Calculated properties

compound; system; theory; remark; result
the Σ51 (551)[1-10] symmetric tilt grain boundary in fluorite CoSi2; -; DFT-PBEsol; "not checked against measurements; may include another fault beside the boundary; a lower structure may exist; may depend on the cell's size"; grain boundary formation energy 0.946 J m⁻²
Σ29(520) symmetric tilt grain boundary about the [001] axis in fcc Cu; -; DFT-PBEsol; the same calculation in r2SCAN missed its lab check; grain boundary formation energy 1.105 J m⁻²
[010](1 0 11) symmetric tilt grain boundary in C11b-type WSi2; -; DFT-PBEsol; not checked against measurements; grain boundary formation energy 2.301 J m⁻²
(7 -1 2)//(5 -3 -2) asymmetric boundary (51°) in FeB-structured TiSi; -; DFT-PBEsol; "not checked against measurements; a lower structure may exist"; GBE 1.55 J m⁻²
the (11-22) twin boundary in WC-type WC; -; DFT-r2SCAN; not checked against measurements; "GBE 3.579 J m⁻²; interfacial excess volume per unit area 0.13 angstrom"
symmetrical tilt grain boundary (30-32)[1-210] in hcp zirconium; -; DFT-r2SCAN; "this method missed its lab check; r2SCAN puts another bulk phase lower; a lower structure may exist; may depend on the cell's size"; "grain boundary formation energy 0.546 J m⁻²; grain boundary excess volume per unit area -0.01 angstrom"
the Σ3 (111)[1-10] symmetric tilt grain boundary in L12 Al3Sc; -; DFT-r2SCAN; not checked against measurements; "GBE 0.066 J m⁻²; interfacial excess volume per unit area -0.05 angstrom"
Σ17 (410)[001] symmetric tilt grain boundary in CsCl-type RuAl; -; DFT-r2SCAN; "not checked against measurements; a lower structure may exist"; "GBE 1.446 J m⁻²; interfacial excess volume per unit area 0.29 angstrom"
(110) TB in monoclinic HfO2; -; DFT-HSE06; "not checked against measurements; a lower structure may exist"; grain boundary formation energy 0.519 J m⁻²
[110]-axis ATGB with a 45.0° tilt angle and (-2 2 7)/(-5 5 3) boundary planes in CsCl-structure NiAl; -; DFT-r2SCAN; not checked against measurements; GBE 1.16 J m⁻²
the Σ3 (55-1)/(117)[1-10] asymmetric tilt grain boundary in fcc Ir; -; RPBE; the same calculation in r2SCAN missed its lab check; grain boundary formation energy 1.140 J m⁻²
Σ13 (320)[001] symmetric tilt grain boundary in rock-salt MgO; -; DFT-PBEsol; not checked against measurements; grain boundary formation energy 1.697 J m⁻²
Σ97 (5 5 12)[1-10] symmetric tilt grain boundary in bcc W; -; DFT-PBEsol; the same calculation in r2SCAN missed its lab check; grain boundary formation energy 2.020 J m⁻²
(311) twin boundary in C54 TiSi2; axes labelled shortest to longest as a, b, c; RPBE; not checked against measurements; grain boundary formation energy 1.145 J m⁻²
Σ17 (334)[1-10] symmetric tilt grain boundary in bcc Ta; -; DFT-r2SCAN; "this method missed its lab check; may include another fault beside the boundary; a lower structure may exist"; "GBE 1.397 J m⁻²; interfacial excess volume per unit area 0.09 angstrom"
Σ57 (871)[-111] symmetric tilt grain boundary in bcc Mo; -; DFT-r2SCAN; this method missed its lab check; "GBE 1.573 J m⁻²; interfacial excess volume per unit area 0.18 angstrom"
Σ17(223) coincidence site lattice boundary between fcc silver grains tilted symmetrically about [1-10]; -; DFT-r2SCAN; "this method missed its lab check; a lower structure may exist"; "GBE 0.395 J m⁻²; interfacial excess volume per unit area 0.24 angstrom"
Σ11 (332)[1-10] symmetric tilt grain boundary in CsCl-type IrAl; -; DFT-PBEsol; not checked against measurements; grain boundary formation energy 1.272 J m⁻²
(30-32) twin in WC-type MoP; -; DFT-r2SCAN; not checked against measurements; "grain boundary formation energy 1.660 J m⁻²; grain boundary excess volume per unit area 0.50 angstrom"
Σ3 (111)[1-10] symmetric tilt grain boundary in rock-salt TiN; -; DFT-r2SCAN; not checked against measurements; "GBE 0.437 J m⁻²; interfacial excess volume per unit area 0.09 angstrom"
(401) boundary between rutile SnO2 grains tilted symmetrically about [010]; -; DFT-HSE06; "not checked against measurements; a lower structure may exist"; grain boundary formation energy 1.422 J m⁻²
Σ9 [1-10] (111)//(-1-15) asymmetrical tilt boundary in FCC Rh; -; DFT-PBEsol; the same calculation in r2SCAN missed its lab check; grain boundary formation energy 1.372 J m⁻²
Σ7 (321)[-111] symmetric tilt grain boundary in rock-salt TaC; -; DFT-PBEsol; not checked against measurements; grain boundary formation energy 2.640 J m⁻²
asymmetric 28° (-5 5 -6)/(-1 1 -4) boundary in a θ-CuAl2 bicrystal; -; RPBE; "not checked against measurements; sensitive to the k-points"; GBE 0.3 J m⁻²
Σ73 (981)[-111] symmetric tilt grain boundary in fcc Al; -; DFT-PBEsol; "the same calculation in r2SCAN missed its lab check; a lower structure may exist; may depend on the cell's size"; grain boundary formation energy 0.357 J m⁻²
the (10-15)[1-210] symmetric tilt grain boundary in hcp Ru; -; RPBE; the same calculation in r2SCAN missed its lab check; grain boundary formation energy 1.671 J m⁻²
Σ3 (441)/(225) asymmetric tilt boundary with a [1-10] tilt axis in diamond-structured Si; -; DFT-PBEsol; not checked against measurements; grain boundary formation energy 0.383 J m⁻²
Σ67 (337)[1-10] symmetric tilt grain boundary in diamond-cubic Ge; -; DFT-HSE06; "not checked against measurements; a lower structure may exist; may depend on the cell's size"; grain boundary formation energy 0.520 J m⁻²
the Σ19 (532)[-111] symmetric tilt grain boundary in bcc Nb; -; DFT-r2SCAN; "this method missed its lab check; may depend on the cell's size"; "GBE 0.8 J m⁻²; interfacial excess volume per unit area 0.07 angstrom"
asymmetric 74° grain boundary (-2 -8 5)/(6 -2 9) in L10 TiAl; -; DFT-r2SCAN; "not checked against measurements; a lower structure may exist; sensitive to the k-points"; GBE 0.82 J m⁻²
symmetric Σ17 (410) tilt boundary about [001] in rock-salt-structured TiC; -; DFT-PBEsol; not checked against measurements; grain boundary formation energy 2.646 J m⁻²
the Σ83 (119)[1-10] symmetric tilt grain boundary in diamond-cubic C; -; DFT-HSE06; "not checked against measurements; a lower structure may exist"; grain boundary formation energy 3.505 J m⁻²